formula & space group & case & method & remark & result \\
\hline
4H-CSi & P6$_{3}$mc, hexagonal & oxygen-chlorine pair (O$_{i}$–Cl$_{C}$), energetically preferred configuration in each charge state & HSE06 & it may have changed its form; not checked against measurements & E$_{form}$(ε$_{biax}$ = -2%) − E$_{form}$(ε$_{biax}$ = 0), (001) plane, q = 0 817 meV; ΔE$_{form}$ (-1% strain, uniaxial stress ∥ [100], q = 0, most stable orientation) 102 meV \\
rhodium deposition on Rh(111) by thermal ALD cycles of an (EtCp)Rh(chd) dose, exposure to O$_{2}$ and a final NH$_{3}$ step & - & doses: 10 Pa for 2 s then 100 Pa for 10 s then 100 Pa for 10 s, with 5 s purges, chd: 1,3-cyclohexadiene & a mean-field microkinetic model on optB88-vdW//rev-vdW-DF2 (worse than guessing on published processes) & this model missed its lab check; depends on steps whose barriers are unknown; the model has no sink for the precursor's carbon, so any that stays limits growth & onset temperature of the ALD window in a scan from 50 to 400 °C 200 °C \\
the gas-phase reaction GaHMe2 → GaMe2 + H & - & - & r²SCAN-D4//PBE0-D3(BJ) & not checked against measurements & bond strength as the dissociation enthalpy at T = 298 K 327.2 kJ/mol \\
Si$_{3}$N$_{4}$/Si(001) & - & Si atom (bonded to 1 H at 1.50 Å and 3 Si at 2.36 to 2.40 Å; bonded to the added H; 2.4 Å into the Si from the interface) at a Si vacancy with added 2 H (charge +1; spin moment 1 μB; 3.8 Å into the Si from the interface) in a stack & HSE06 ΔSCF & atoms' shifts narrowly missed their lab check; one small model of the interface; the mean of any spin-split line; the frozen core made Si's shifts 12% too large in test molecules & ΔE$_{B}$(Si 2p) referenced to the mean E$_{B}$ inside the Si without the defect 0.32 eV \\